At the r²SCAN level, the (111) surface of Sr21In8Pb7 in Fm-3m (ending in Sr over In and, on the other side, ending in In over 3 Sr) shows a mean specific surface energy of 0.54 J m-2 and an average tensile surface stress (τ_11 + τ_22)/2 of 0.7 N/m.
At the r²SCAN+rVV10 level, the (011) surface plane of TeSe in P1 (Te termination above Se and, on the other side, Se termination above Te) shows a mean specific surface energy of 0.36 J m-2 and an average tensile surface stress (τ_11 + τ_22)/2 of 0.3 N/m.
According to r²SCAN, the (100) surface plane of TiTa₃B₄ in Pmm2 (Ta₂B₂ termination above TiTaB₂ and, on the other side, TiTaB₂ termination above Ta₂B₂) has a mean specific surface energy of 3.51 J m-2 and an average tensile surface stress (τ_11 + τ_22)/2 of 3.6 N/m.
According to r²SCAN, the (101) surface plane of LaRhPd in Imma (Pd termination above La and, on the other side, La termination above Rh₂Pd) has a mean specific surface energy of 1.27 J m-2 and an average tensile surface stress (τ_11 + τ_22)/2 of 2.3 N/m.
At the r²SCAN level, the (100) surface plane of antiperovskite Sm₃TlC (Sm₂C termination above SmTl and, on the other side, SmTl termination above Sm₂C) shows a mean specific surface energy of 1.03 J m-2 and an average tensile surface stress (τ_11 + τ_22)/2 of 0.9 N/m.
According to r²SCAN+rVV10, the (001) surface plane of LaCuSb₂ in P4/nmm (2 Sb termination above La and, on the other side, La termination above Sb) has a mean specific surface energy of 1.23 J m-2 and an average tensile surface stress (τ_11 + τ_22)/2 of -0.6 N/m.
At the r²SCAN level, the (0001) surface plane of 211 MAX phase Ta₂AlC (Al termination above Ta and, on the other side, Ta termination above C) shows a mean specific surface energy of 2.56 J m-2 and an average tensile surface stress (τ_11 + τ_22)/2 of 1.4 N/m.
At the r²SCAN level, the (101̄1) surface plane of NiAs-type chromium antimonide (Cr termination above Sb and, on the other side, Sb termination above Cr) shows a mean specific surface energy of 1.15 J m-2 and an average tensile surface stress (τ_11 + τ_22)/2 of 0.5 N/m.
At the r²SCAN level, the (111̄) surface plane of Ca₄RhAg in C2/c (Ca termination above Ca and, on the other side, Ca termination above Rh) shows a mean specific surface energy of 0.65 J m-2 and an average tensile surface stress (τ_11 + τ_22)/2 of 0.5 N/m.
At the r²SCAN level, the (101) surface of YCu2O4 in I41/a (ending in O over YO and, on the other side, ending in O over O and 3 Cu) shows a mean specific surface energy of 1.57 J m-2 and an average tensile surface stress (τ_11 + τ_22)/2 of 0.9 N/m.
At the r²SCAN+rVV10 level, the (101) surface of Ga4SnSb2Se in I-42m (ending in half a plane of Se over Ga) shows a mean specific surface energy of 0.74 J m-2 and an average tensile surface stress (τ_11 + τ_22)/2 of 0.1 N/m.
According to r²SCAN+U, the (112) surface plane of K2NiF4-type SrLaCoO₄ in I4mm (half a layer of Co termination above La and, on the other side, half a layer of Co termination above Sr) has a mean specific surface energy of 1.53 J m-2 and an average tensile surface stress (τ_11 + τ_22)/2 of 0.3 N/m.
At the r²SCAN level, the (110) surface plane of Zr₃Ta₃N in Fd3̄m (half a layer of Ta termination above 2 Zr and, on the other side, half a layer of Ta termination above Zr₂Ta₃N) shows a mean specific surface energy of 2.14 J m-2 and an average tensile surface stress (τ_11 + τ_22)/2 of 2.3 N/m.
According to r²SCAN, the (101̄1) surface plane of Nb₂Ru₃Ge₂ in R3m (Ge termination above Ru, Nb, Ru, Ge and Ru and, on the other side, Nb termination above Ru, Ge, Ru, Nb and Ru) has a mean specific surface energy of 2.39 J m-2 and an average tensile surface stress (τ_11 + τ_22)/2 of 1.9 N/m.
At the r²SCAN level, the (0001) surface of HfRh4Al3 in R-3m (ending in Al over Rh, Al, Rh and Hf and, on the other side, ending in Rh over Al, Rh and Hf) shows a mean specific surface energy of 2.10 J m-2 and an average tensile surface stress (τ_11 + τ_22)/2 of 2.1 N/m.
At the r²SCAN level, the (111) surface plane of MnCu₇ in Fm3̄m (MnCu₃ termination above 4 Cu and, on the other side, 4 Cu termination above MnCu₃) shows a mean specific surface energy of 1.49 J m-2 and an average tensile surface stress (τ_11 + τ_22)/2 of 1.8 N/m.
At the r²SCAN level, the (001) surface plane of Ti₃TaO₈ in P2 (2 O termination above Ti, Ti, 2 O, 2 O and Ti and, on the other side, 2 O termination above Ta) shows a mean specific surface energy of 1.39 J m-2 and an average tensile surface stress (τ_11 + τ_22)/2 of 0.6 N/m.
According to r²SCAN, the (101̄0) surface plane of YbRu₃B₂ in P6/mmm (B termination above 2 Ru and, on the other side, YbRu termination above B) has a mean specific surface energy of 2.25 J m-2 and an average tensile surface stress (τ_11 + τ_22)/2 of 0.2 N/m.
According to r²SCAN, the (101) surface of Zr2Sb in I4/mmm (ending in Zr over Zr and Sb and, on the other side, ending in Zr over Sb) has a mean specific surface energy of 1.68 J m-2 and an average tensile surface stress (τ_11 + τ_22)/2 of 1.0 N/m.
According to r²SCAN, the (100) surface of Sr2CaPd4Sb3 in P-4m2 (ending in SrCaPd2Sb over SrPd2Sb2 and, on the other side, ending in SrPd2Sb2 over SrCaPd2Sb) has a mean specific surface energy of 0.84 J m-2 and an average tensile surface stress (τ_11 + τ_22)/2 of 0.9 N/m.
At the r²SCAN level, the (010) surface plane of Ti₃TaC₄ in Cmmm (Ti₂C₂ termination above TiTaC₂ and, on the other side, TiTaC₂ termination above Ti₂C₂) shows a mean specific surface energy of 1.74 J m-2 and an average tensile surface stress (τ_11 + τ_22)/2 of 3.6 N/m.
According to r²SCAN, the (112̄0) surface plane of NdMgPt in P6̄2m (2 Mg termination above 3 Pt and, on the other side, Mg termination above 2 Nd) has a mean specific surface energy of 1.01 J m-2 and an average tensile surface stress (τ_11 + τ_22)/2 of 1.1 N/m.
At the r²SCAN+rVV10 level, the (111̄) surface plane of Ag₂SiTe₃ in Cc (Ag termination above Ag and Te and, on the other side, Te termination above Te and Si) shows a mean specific surface energy of 0.39 J m-2 and an average tensile surface stress (τ_11 + τ_22)/2 of 0.0 N/m.
According to r²SCAN, the (101) surface plane of YZrAs in I4/mmm (half a layer of Y termination above Zr and, on the other side, half a layer of Y termination above As) has a mean specific surface energy of 1.50 J m-2 and an average tensile surface stress (τ_11 + τ_22)/2 of 1.9 N/m.